Computed values

Ta(NtBu)(NEt2)3 adsorbed on β-Si3N4(0001) with 6.0 F and 6.0 NH per nm², molecular adsorption, coverage 0.67 nm⁻² by ωB97M-V//r2SCAN+rVV10 (remark: not checked against measurements) => binding energy to the surface (negative if bound) -1.02 eV
amorphous InGaZnO4 (a-InGaZnO4), O atom (bonded to 1 In, 1 Ga and 1 Zn; 3.21 Å from the defect) at an O vacancy holding one H (charge +1; as H on metal; the missing O was bonded to 2 Ga and 1 Zn; nearest metals Ga at 1.8 Å, Zn at 1.8 Å, Ga at 2.9 Å, Zn at 3.8 Å and Ga at 3.9 Å) by LAK on r2SCAN geometries (remark: such values missed their lab check; a learned potential made the glass) => ¹⁷O C_Q 4.56 MHz
ZB Zn0.67Mg0.33O containing gallium dopants on 12.5% of cation sites and compensating cation vacancies at a site fraction of 6.25%, stress-free, Zn23Mg16Ga6O48 SQS supercell, one configuration by DFT (LDA) (remark: not checked against measurements) => energy relative to the wurtzite phase 39.0 meV per formula unit
m-ZrO2(-111) hydroxylated with 4.5 bridging OH nm⁻², reaction C4H10O3P* + H2O → BuPO3H2 + OH* at a full inhibitor layer of butylphosphonic acid (bound by BuPO3H2 + OH* → PC4H10O3* + H2O; 4.5 per nm²), lateral cell area: 1.33 nm² by rev-vdW-DF2//r2SCAN+rVV10 (remark: r2SCAN+rVV10 missed its lab check on layers' densities and losses; the reference surface relaxed to a lower form) => energy of the adsorbed products relative to the separated reactants 0.35 eV
α-cristobalite SiO2 (101) with silanol number αOH = 4.9 nm⁻² (single silanols), C atom (in a molecule with no bond to the surface; bonded to 3 H and Si; one of 2 alike) of intact adsorbed SiMe2(NMe2)2, 0.61 nm⁻² coverage by r2SCAN+rVV10 => bonded C–H distance 1.09 Å, bonded C–Si distance 1.86 Å, height above the topmost non-hydrogen atom of the adsorbate-free surface 3.4 Å
hydrogenated amorphous silicon carbide (SiC:H) with 42% H (modelled as Si40C44H60), reaction Si-CH3 + H2O → Si-OH + CH4 of one molecule with one Si-CH3 bond, at one 1.89 Å bond picked for a low product, with the attacked Si bonded to 3 C and 1 Si, and the leaving C to 3 H and 1 Si at angles of 107°, 107° and 119° to the bond by r2SCAN+rVV10 (remark: not checked against measurements; the glass is a bond-switching model) => pre-reactive complex energy relative to the separated reactants (free molecule and empty glass) 0.44 eV
a-InZnO (In:Zn = 1:5), Zn atom (bonded to 4 O at 1.96 to 2.09 Å), no defects, quench #2 by DFT (r2SCAN) (remark: such values missed their lab check; a learned potential made the glass) => zinc-67 quadrupolar coupling C_Q 19.3 MHz, asymmetry parameter of the nuclear quadrupole interaction 0.43
reaction intermediate for cleavage of the Si–O bond in Si(OSiH3)2F-OSiH3 (SiO2 cluster model) by HCl in aqueous solution, 3 further explicit waters, etchant at 1 mol/L, its parts already together, associative path; at this point: adduct by B3LYP-D4/C-PCM => interatomic distance r(Si-O) for the bond to the departing group 1.660 Å, silicon–chlorine distance in the new bond 2.407 Å, angle subtended at the central atom by the added group and the leaving group 87 degrees